We ran rVV10+SOC on PbSn3Te4 in Pm-3m and found that its formation energy is -0.30 eV atom⁻¹.
When RbCsY2Se4 in P-6m2 is calculated with PBEsol, the elastic stiffness constant C13 is 22.75 GPa, the elastic stiffness constant C33 is 72.74 GPa, the elastic stiffness constant C44 is 23.74 GPa, the Poisson's ratio (Hill) is 0.250, the v_L (polycrystal) is 3.785 km/s and the polycrystalline shear wave velocity is 2.185 km/s.
We ran rVV10 on Pb2SnBr6 in R-3m (at 1 GPa) and found that its cell volume per atom is 33.7 A^3/atom.
We ran PBEsol on GaScN2 in P2/m (under biaxial strain of +2.4% in the (100) plane) and found that its strain-induced change in total energy is 14.96 meV atom⁻¹ and its average in-plane stress (σ_xx + σ_yy)/2 (tensile > 0) is 9.145 GPa.
We ran r²SCAN on AuYSrS3 in Cmcm and found that its cell volume per atom is 22.9 A^3/atom.
When AuNi4Yb in F-43m is calculated with HSEsol, the N(E) within ~0.2 eV of E_F is 0.488 states/eV per atom, the near-E_F spin polarization is -65.38 % and the largest local spin magnetic moment μ_spin is 0.684 Bohr magnetons.
We ran MS2 on CuCo2Nb in P4/mmm (remark: doubtful: it includes the strain energy of another functional's geometry) and found that its formation energy is -0.07 eV atom⁻¹.
We ran r2SCAN-L on Hf2TaC2 in R-3m and found that its cell volume per atom is 14.1 A^3/atom.
When Pt4Cu in I4/m is calculated with HSE06, the N(E) within ~0.2 eV of E_F is 0.667 states/eV per atom.
We ran PET-OMat-S (machine-learned potential) on IrRu5Cr2 in I4/mmm (remark: not the ground state) and found that its Voigt–Reuss–Hill shear modulus is 145.9 GPa, its Hill-averaged Young's modulus is 368.5 GPa, its maximum phonon frequency at Γ (simulation cell) is 230.5 cm^-1, its Poisson's ratio (Hill) is 0.263, its v_L (polycrystal) is 6.054 km/s and its polycrystalline shear wave velocity is 3.434 km/s.
We ran LDA on V2CN in Amm2 (remark: doubtful: it includes the strain energy of another functional's geometry) and found that its formation energy is -0.84 eV atom⁻¹.
We ran PET-MAD-S 1.6 (machine-learned potential) on In6N3PAs2 in P31m and found that its formation energy is -0.03 eV atom⁻¹.
We ran HSEsol on AlFeRh2 in P4/mmm and found that its cell volume per atom is 13.0 A^3/atom.
We ran AFQMC on CdHOF in Pmn21 and found that its cohesion energy is 3.441 eV atom⁻¹.
When CuTi5 in Cmmm is calculated with HISS, the theoretical bandgap energy is 0.00 eV.
We ran HSE06 on Al3Sc4 in P6/mmm and found that its lowest zone-center optical phonon frequency (negative if imaginary) is 138.9 cm^-1.